Computed values

formula, symmetry, case, theory, ΔE_f [eV atom⁻¹], observed
tetragonal BaNi₂As₂, "I4/mmm, No. 139", -, MACE-MPA-0 (machine-learned potential), -0.65, -
orthorhombic GeS₂, "Ibam, No. 72", -, r2SCAN+D3(BJ), -0.44, GeS2 (phase not stated): formation enthalpy -125.4 kJ/mol (298 K)
rhombohedral Ni₃SeS, "R3, No. 146", 1 + 1 superlattice, DFT (PBEsol), -0.39, -
trigonal Cd₂ZnS₃, "P3m1, No. 156", -, PET-OMAD-S (machine-learned potential), -0.67, -
tetragonal Mg₂ZnAs₂, "P4̄m2, No. 115", -, DFT (PBE), -0.41, -
monoclinic HfZrTi₂Si₂Ge₂, "Pm, No. 6", 1 + 1 superlattice, PET-OMAD-S (machine-learned potential), -0.82, -
monoclinic CoPdNi₂, "P2/m, No. 10", -, PET-OMat-S (machine-learned potential), 0.07, -
rhombohedral HfTiCO, "R3m, No. 160", -, DFT (PBEsol), -1.88, -